Calculated properties

## 4H-SiC [P63mc], interstitial Rh, 4H polytype, charge +2, spin 1/2, about Cs symmetry, nucleus: C with 4 Si at 1.86 to 2.01 Å and 1 Rh at 2.22 Å, 2.22 Å from the atom with the most spin
HSE06 hybrid DFT results
A_iso(¹³C): 46.6 MHz
anisotropic ¹³C HFC A_aniso (A∥ = A_iso + 2A_aniso): 6.76 MHz
net unpaired spin inside the atomic Voronoi polyhedron: 0.069 electrons
local s-channel spin population (PAW-sphere projection): 0.007 electrons
l = 1 component of the spin population in the atom's PAW sphere: 0.032 electrons

## Au at the Σ17 (530)[001] symmetric tilt grain boundary in bcc Mo, one solute atom per 0.87 nm²
RPBE results
remark: only its sign in r2SCAN was checked against measurements
change in Griffith work of interfacial separation per solute atom (Rice-Wang, negative if embrittling), solute at the energetically preferred site on either fracture surface: -1.50 eV

## interstitial H in the Si3N4/Si(111) interface region, 4.1 Å into the Si from interface 2, bonded to 2 Si at charge +1, bonded to 1 Si at charge -1
HSE06 hybrid DFT results
remark: one site in one model; this method missed its lab check
defect level for the vertical transition from charge +1 to 0, measured from the silicon valence band edge: 0.96 eV
Franck-Condon relaxation energy in charge state 0 after the vertical transition from +1: 0.10 eV
defect level for the vertical transition from charge 0 to +1, measured from the silicon valence band edge: 0.75 eV
Franck-Condon relaxation energy in charge state +1 after the vertical transition from 0: 0.11 eV
ΔQ (+1/0): 1.0 amu^½ Å

## SiH2ClCH3 + SiH4 → SiH3Cl + SiH3CH3 (gas-phase ligand exchange)
transition-state theory with Eckart tunneling on r²SCAN-D4//ωB97X-D3(BJ) results
remark: not checked against measurements
log10(k∞/cm³ molecule⁻¹ s⁻¹) at 100 °C: -50.5
log10(k∞/cm³ molecule⁻¹ s⁻¹) at 200 °C: -42.7
log10(k∞/cm³ molecule⁻¹ s⁻¹) at 300 °C: -37.6
log10(k∞/cm³ molecule⁻¹ s⁻¹) at 400 °C: -34.0

## cubic GaP, Cd_Ga-S_P pair, charge 0, atom: Cd with 3 P at 2.48 Å and 1 S at 2.61 Å, part of the defect
PBEsol ΔSCF on r²SCAN geometries results
remark: such values missed their lab check, which had only other elements; one k-point can split like atoms by about 0.3 eV
Cd 3d core-level binding energy shift relative to substitutional Cd on the Ga site in charge state -1: 0.54 eV

## α-Al2O3 [R-3c], Au on Al's site, net spin 2 μB at charge 0 and 1 μB at charge -1
DD-r²SCAN results
remark: such barriers missed their lab check, and real ones can be far lower
classical activation energy for hole capture at charge -1, from the CC diagram: 2.39 eV
hole capture barrier from Marcus theory (initial charge state -1): 1.65 eV

## amorphous In-Zn-O with In:Zn = 2:1, Zn atom (bonded to 4 O; 3.29 Å from the defect) at an O vacancy holding one H (charge -1; as H on metal; the missing O was bonded to 3 In; nearest metals In at 1.8 Å, In at 2.1 Å, In at 2.7 Å, In at 3.5 Å and In at 3.6 Å)
LAK on r²SCAN geometries results
remark: such values missed their lab check; a learned potential made the glass; it may ionize in a larger cell; metals trap two of the electrons, and in HSE06 such forms are almost never as stable as charge +1
⁶⁷Zn quadrupole coupling C_Q (eQV_zz/h): 21.9 MHz

## non-crystalline SiO2 with 4.1 surface OH per nm², reaction O-H* + O-SnBr3* → (O)2SnBr2* + HBr (later ligand exchange; following O-H* + SnBr4 → O-SnBr3* + HBr; the grafted Sn is bonded to one O of the surface), 1.45 nm² cell
transition-state theory on HSE06-D3(BJ)//r²SCAN+rVV10 results
remark: r2SCAN+rVV10 missed its lab check on barriers; one patch of a glass that a learned potential made
log10 of the rate constant in s⁻¹ at 100 °C: -4.8
log10 of the rate constant in s⁻¹ at 200 °C: -1.2
log10 of the rate constant in s⁻¹ at 300 °C: 1.2
log10 of the rate constant in s⁻¹ at 400 °C: 2.8

## amorphous In-Ga oxide (In:Ga = 1:5), O atom (bonded to 3 Ga at 1.87 to 2.02 Å), defect-free, quenched sample 7
HSE06 on r²SCAN geometries results
remark: such values missed their lab check; a learned potential made the glass
oxygen-17 quadrupolar coupling C_Q: 6.88 MHz

## gaseous SiCl(OH)2, name: chlorodihydroxosilicon
binary-encounter-Bethe (BEB) theory on G0W0 levels//ωB97X-D3(BJ) results
remark: not checked against measurements
Maxwellian electron-impact ionization rate coefficient at Te = 2 eV: 2.2e-16 m³/s
Maxwellian electron-impact ionization rate coefficient at Te = 3 eV: 1.8e-15 m³/s
Maxwellian electron-impact ionization rate coefficient at Te = 5 eV: 1.2e-14 m³/s
Maxwellian electron-impact ionization rate coefficient at Te = 10 eV: 6.6e-14 m³/s

## YAl3N4 [Cm], Ce on Y's site, an ordered alloy, with the pure elements as reservoirs
HSE06 hybrid DFT results
remark: a hybrid suits this metal reservoir poorly; not checked against measurements
ΔHf (EF = E_VBM + Eg/2): 0.20 eV
lowest-formation-energy charge state at midgap: 1 e
formation energy in the +1 charge state with the Fermi level at the valence band maximum: -1.66 eV
formation energy in the 0 charge state with the Fermi level at the valence band maximum: 0.61 eV

## single Cl atom inserted into amorphous W4N, in one cell, at the highest saddle of the easiest endless path, with nearby atoms W 2.25, W 2.28, W 2.40, W 2.47 Å away, without zero-point energy
PBEsol on rescaled r²SCAN geometries results
remark: not checked against measurements; a most stable site has a host atom moved to another place, and a lower one may have been missed; for H in metallic glasses such barriers are mostly above the measured ones; a learned potential made the glass
energy barrier to diffusion E_diff: 3.41 eV

## wurtzite GaN [P63mc], Mg on Ga's site next to Mg on Ga's site, in its lowest form at each charge
HSE06 hybrid DFT results
remark: the pair may not be bound; not checked against measurements
trap level Et − Ev (−1/−2): 0.91 eV
pressure coefficient of ε(-1/-2) − EV: -1 meV/GPa
linear pressure coefficient of E_CBM − ε(-1/-2): 39 meV/GPa

## the aqueous cleavage of the In-O bond of In(OH)2(H2O)-OIn(OH)2(H2O) (a cluster model of In2O3) by water (helped by NH3), 3 further explicit waters, etchant at 1 mol/L, hydrolysis
ωB97M-V/SMD//B3LYP-D4 results
remark: this method missed its lab check; includes the metal's uptake of water; the metal may hold too few waters; forms with a further bridge, which can be much lower, were left out
ΔG(separated reactants → reactant complex) at 25 °C: -52.4 kJ/mol
free energy of the product complex with respect to the isolated reactants at 25 °C: -17.5 kJ/mol

## amorphous In-Zn-O with In:Zn = 1:5, O atom (neighbours Zn at 1.93 Å (which has 4 O), Zn at 1.99 Å (4 O), Zn at 2.04 Å (4 O), Zn at 2.07 Å (5 O)), defect-free, quenched sample 2, 1 eV broadening, energy scale calibrated to ZnO's measured peak
r²SCAN with half a core hole results
remark: such values missed their lab check; a learned potential made the glass
O K-edge XANES peak energy (peak 5 of 5): 545.0 eV

## Si vacancy near the interface of HfO2/SiO2 on Si0.75Ge0.25(001) pseudomorphically strained to Si, 4.5 Å into the Si0.75Ge0.25 from interface 4, the lower (001) face of Si0.75Ge0.25 against SiO2, at a site bonded to 1 Ge + 3 Si
HSE06 hybrid DFT results
remark: one site in one model
total spin magnetisation in charge state -1: 1 μB
shortest Si-Ge distance across the vacancy in charge state -1: 2.93 Å
Hirshfeld spin moment of the Si atom carrying the most spin, charge state -1: 0.29 μB

## one O2 molecule on free-standing monolayer h-BN with a 13-atom hole (the three rings about one B) whose 9 rim atoms each carry one H, in its physisorption well
r²SCAN+rVV10 results
maximum displacement of the membrane atoms: 0.15 Å
net spin magnetisation: 2 μB

## C-substituted AlP (F-43m, 3.12% C occupancy on the P site, 7.6×10²⁰ cm⁻³), periodic array of neutral dopants, at the undoped r2SCAN lattice, no spin-orbit coupling
LAK on r²SCAN geometries results
remark: not checked against measurements
calculated EC − EV of the undoped host: 2.399 eV

## gas-phase dissociative electron attachment e⁻ + Cr(CO)4(NMe3) → Cr(CO)3(NMe3)⁻ + CO
ωB97M-V//ωB97X-D3(BJ) results
remark: not checked against measurements; the double hybrid and the other functionals disagree
Eth (thermochemical, 0 K): 0.97 eV

## glassy GeSe, reaction Ge-Se + H2 → Ge-H + H-Se of one molecule with one Ge-Se bond, at one 2.52 Å bond picked as typical, with the attacked Ge bonded to 3 Se, and the leaving Se to 2 Ge at an angle of 109° to the bond
rev-vdW-DF2 on r²SCAN+rVV10 geometries results
remark: barely checked against measurements; a learned potential made the glass; probably about 0.2 eV too low, to judge by coupled cluster on molecules; the attacked bond doesn't fully break
energy barrier relative to the most stable pre-reaction complex at the bond: 1.43 eV

## Rh(EtCp)(chd) adsorbed on Rh(100), chd: 1,3-cyclohexadiene
r²SCAN+rVV10//rev-vdW-DF2 results
remark: the same calculation in rev-vdW-DF2 missed its lab check on binding energies
harmonic Gibbs free energy of adsorption at 10 Pa and 200 °C: -1.05 eV
harmonic Gibbs free energy of adsorption at 10 Pa and 300 °C: -0.77 eV
harmonic Gibbs free energy of adsorption at 10 Pa and 400 °C: -0.50 eV

## eighth transition state in the aqueous cleavage of the Si-N bond of Si(NH2)2F-N(SiH3)2 (a cluster model of silicon nitride) by water (helped by NH3), 3 further explicit waters, etchant at 1 mol/L, associative path; at this point: Si-N breaks
B3LYP-D4/C-PCM results
distance between the central Si and the leaving N: 2.504 Å
imaginary frequency magnitude: 92 cm⁻¹

## wurtzite AlN [P63mc], O on N's site next to Zr on Al's site, charge 0, spin 1, about Cs symmetry, nucleus: Al with 1 O at 1.82 Å and 3 N at 1.85 to 1.88 Å, 3.21 Å from the atom with the most spin, mean of 2 alike
HSE06 hybrid DFT results
remark: the ground state is unsure; the isotropic part lacks core polarization
a_iso(²⁷Al): 5.12 MHz
²⁷Al anisotropic hyperfine constant b (A∥ = a + 2b): 0.49 MHz

## an O vacancy near the interface of orthorhombic Hf0.5Zr0.5O2(100) on amorphous Al2O3, 5.9 Å into the orthorhombic Hf0.5Zr0.5O2 from interface 1, total charge +1, reaction: H in the O vacancy → the vacancy + H on a nearby anion
HISS + transition-state theory with a kT/h prefactor results
remark: one path at one site in one model; not checked against measurements
common logarithm of the forward rate coefficient in s⁻¹, with zero-point correction, at 125 °C: -26.2
common logarithm of the forward rate coefficient in s⁻¹, with zero-point correction, at 400 °C: -10.0